compound, case, functional, remark, "core-level Hf 4f7/2 binding energy (from the vacuum level of the adsorbate-free surface, calibrated to one measured line) [eV]"
"hydroxyl-terminated monoclinic HfO2 (-111) (terminal OH: 2.3 nm⁻², bridging OH: 2.3 nm⁻², H2O: 2.3 nm⁻²)", "surface Hf atom (bonded to 6 O; 2.3 Å below the adsorbate-free surface's top heavy atom) beside intact adsorbed Hf(NMe2)4, adsorbed at a surface density of 0.76 × 10¹⁴ per cm²", r²SCAN ΔSCF on r²SCAN+rVV10 geometries, "its lab check passed, but had no case like this; its calibration, in a metal, may not carry over; at best metastable, as a reacted form is lower; a bond of the surface opens; less sure for a transition metal in a compound", 20.91